Calculated properties

Task: estimate the DFT (PBE) result for a sheet of VMo2S6.
Answer: N(E) within ~0.2 eV of EF 0.323 states/eV per atom, DOS spin polarization near EF 47.03 % and largest single-site spin moment (m_max) 0.361 μ_B

Task: estimate the DFT (PBEsol) result for PdCu7In4 intermetallic in P-3m1 (uniaxially strained by +1% along [11-20], zero transverse strain).
Answer: mean nearest-neighbour distance 2.617 Å, shortest center-to-vertex distance in the Cu coordination polyhedron 2.588 Å and maximum first-shell bond length around copper 3.261 Å